Q: What does PBEsol give for monoclinic CdSnO3 (#12) ((100) biaxial strain, ε = +2.4%)?
A: The largest O–ligand distance in the first coordination shell is 2.262 Å and the out-of-plane strain ε⊥ for the (100) orientation is -1.548 %.